Simulation summary

## bare w-ZnO(10-10), F atom (in FN; bonded to N) of reacted NF3 (split into FN (on O) and 2 × F (on Zn)), coverage 0.75 × 10¹⁴ cm⁻²
r²SCAN ΔSCF on r²SCAN+rVV10 geometries results
remark: its lab check passed, but had no case like this; other products may be lower; less sure, as electrons probably drifted into a level that the hole pulls down
F 1s core-level binding energy (CLBE, from the surface's pre-adsorption vacuum level, aligned to one measured peak): 690.59 eV

## bare Si0.5Ge0.5(100), with buckled dimers (p(2×2)), F atom (in F3S; bonded to S; F-S 1.75 Å; one of 2 alike) of reacted SF6 (split into F3S (on Ge), F (on Ge) and 2 × F (on Si)), coverage 0.82 per nm²
PBEsol ΔSCF on r²SCAN+rVV10 geometries results
remark: its lab check passed, but had no case like this; one random arrangement of the alloy; other products may be lower
F 1s core-level binding energy (CLBE, from the surface's pre-adsorption vacuum level, aligned to one measured peak): 689.01 eV

## fluorinated monoclinic HfO2(-111), with 18.3 F per nm², F atom (bonded to Si; one of 3 alike) of intact adsorbed SiF4, coverage 0.76 per nm²
PBEsol ΔSCF on r²SCAN+rVV10 geometries results
remark: its lab check passed, but had no case like this; the surface is metastable, as it has a lower form
F 1s core-level binding energy (CLBE, from the surface's pre-adsorption vacuum level, aligned to one measured peak): 694.03 eV

## (111) surface of iridium with 25% of its fcc hollows occupied by oxygen in a 2×2 superstructure, F atom (bonded to Ta; F-Ta 1.85 Å; one of 2 alike) of intact adsorbed TaF5, coverage 0.98 × 10¹⁴ cm⁻²
RPBE ΔSCF on r²SCAN+rVV10 geometries results
remark: its lab check passed, but had no case like this; a bond of the surface opens
F 1s core-level binding energy relative to EF (calibrated against one experimental peak): 684.31 eV

## bare (101) surface of anatase TiO2, F atom (bonded to C, and to Ti of the surface; one of 2 alike) of intact adsorbed hexafluorobutadiene, coverage 0.86 × 10¹⁴ cm⁻²
r²SCAN ΔSCF on r²SCAN+rVV10 geometries results
remark: its lab check passed, but had no case like this; at best metastable, as a reacted form is lower
F 1s core-level binding energy (CLBE, from the surface's pre-adsorption vacuum level, aligned to one measured peak): 693.31 eV

## a-SiO2-coated a-InGaZnO4 (model structure 2), added F atom (bonded to 1 Sn at 2.10 Å, 1 Ga at 2.12 Å and 1 Zn at 2.18 Å; 5.9 Å into the amorphous InGaZnO4 from the interface) at Sn on Ga's site with added F (charge 0; 5.0 Å into the amorphous InGaZnO4 from the interface) in a stack
PBEsol ΔSCF on HSE06 geometries results
remark: atoms' shifts narrowly missed their lab check; one small model of the interface
F 1s photoelectron binding energy Eb (from the a-InGaZnO4 valence-band top, scale anchored to one experimental line): 683.13 eV

## clean hexagonal La2O3(0001), F atom (bonded to 3 La of the surface) of reacted ClF3 (split into ClF (on La) and 2 × F (on La)), coverage 0.83 × 10¹⁴ cm⁻²
HSE06 ΔSCF on r²SCAN+rVV10 geometries results
remark: its lab check passed, but had no case like this; other products may be lower; a little less sure, as it converged slowly
F 1s core-level binding energy (CLBE, from the surface's pre-adsorption vacuum level, aligned to one measured peak): 688.03 eV

## Si(111), with one F on each top Si atom, surface F atom (bonded to Si, and to Zr of the adsorbate; level with the adsorbate-free surface's top heavy atom) beside reacted ZrCl4 (split into Cl3FZr (with F from the slab, on F) and Cl (on Si)), coverage 0.87 per nm²
PBEsol ΔSCF on r²SCAN+rVV10 geometries results
remark: its lab check passed, but had no case like this; an idealized termination; other products may be lower
F 1s core-level binding energy (CLBE, from the surface's pre-adsorption vacuum level, aligned to one measured peak): 692.29 eV

## β-Si3N4(0001) with 6.0 F and 6.0 NH per nm², surface F atom (bonded to Si, and to Hf of the adsorbate; level with the adsorbate-free surface's top heavy atom) beside intact adsorbed HfCl4, coverage 0.67 per nm²
HSE06 ΔSCF on r²SCAN+rVV10 geometries results
remark: its lab check passed, but had no case like this
F 1s core-level binding energy (CLBE, from the surface's pre-adsorption vacuum level, aligned to one measured peak): 692.45 eV

## bixbyite (Ia-3) In2O3 with a hydroxylated (111) face carrying bridging OH at an areal density of 3.4 nm⁻², F atom (in F5W; bonded to W; F-W 1.84 Å; one of 2 alike) of the adsorbed product of the step O-H* + WF6 → O-WF5* + HF, coverage 0.56 × 10¹⁴ cm⁻²
PBEsol ΔSCF on r²SCAN+rVV10 geometries results
remark: its lab check passed, but had no case like this; the product may have lower forms; less sure, as electrons probably drifted into a level that the hole pulls down
F 1s core-level binding energy (CLBE, from the surface's pre-adsorption vacuum level, aligned to one measured peak): 690.61 eV

## bare a-Al2O3, F atom (in F5W; bonded to W, and to Al of the surface; F-W 2.00 Å, F-surface Al 1.99 Å) of reacted WF6 (split into F5W (on Al and O) and F (on Al)), coverage 0.90 × 10¹⁴ cm⁻²
PBEsol ΔSCF on r²SCAN+rVV10 geometries results
remark: its lab check passed, but had no case like this; one small patch, and a learned potential made the glass; other products may be lower; less sure, as electrons probably drifted into a level that the hole pulls down
F 1s core-level binding energy (CLBE, from the surface's pre-adsorption vacuum level, aligned to one measured peak): 691.54 eV

## clean CoSi2(111) surface with Si–Co–Si trilayer termination, F atom (bonded to Mo; 3.0 Å above the adsorbate-free surface's top heavy atom) of intact adsorbed MoF6, coverage 0.91 × 10¹⁴ cm⁻²
PBEsol ΔSCF on r²SCAN+rVV10 geometries results
remark: its lab check passed, but had no case like this; partly dissociated, with a bond stretched by over 18%; at best metastable, as a reacted form is lower
F 1s core-level binding energy relative to EF (calibrated against one experimental peak): 683.90 eV

## O-precovered Ru(0001) (0.25 ML, hcp sites, 2×2), F atom (bonded to 2 Ru of the surface) of the adsorbed product of the step WF6 → WF5* + F*, coverage 0.99 × 10¹⁴ cm⁻²
PBEsol ΔSCF on r²SCAN+rVV10 geometries results
remark: its lab check passed, but had no case like this; the product may have lower forms
F 1s core-level binding energy relative to EF (calibrated against one experimental peak): 682.96 eV

## bare monoclinic ZrO2(-111), F atom (in F3S; bonded to S) of reacted SF4 (split into F3S (on O and Zr) and F (on Zr)), coverage 0.75 per nm²
PBEsol ΔSCF on r²SCAN+rVV10 geometries results
remark: its lab check passed, but had no case like this; other products may be lower
F 1s core-level binding energy (CLBE, from the surface's pre-adsorption vacuum level, aligned to one measured peak): 692.58 eV

## bare AlN(10-10), F atom (bonded to C, and to Al of the surface; F-C 1.50 Å, F-surface Al 1.95 Å) of intact adsorbed hexafluoroacetylacetone (enol), coverage 1.08 per nm²
HSE06 ΔSCF on r²SCAN+rVV10 geometries results
remark: its lab check passed, but had no case like this; at best metastable, as a reacted form is lower
F 1s core-level binding energy (CLBE, from the surface's pre-adsorption vacuum level, aligned to one measured peak): 692.76 eV

## o-Hf0.5Zr0.5O2(100) on a-SiO2, added F atom (bonded to 1 Hf at 2.11 Å and 1 Zr at 2.16 Å with an angle of 125°; 0.7 Å into the orthorhombic Hf0.5Zr0.5O2 from the interface) at an O vacancy with added F (charge -1; 0.7 Å into the orthorhombic Hf0.5Zr0.5O2 from the interface) in a stack
PBEsol ΔSCF on HSE06 geometries results
remark: atoms' shifts narrowly missed their lab check; one small model of the interface; the alloy is an ordered stand-in
core-level F 1s binding energy (from the valence band maximum of orthorhombic Hf0.5Zr0.5O2, calibrated to one measured line): 682.96 eV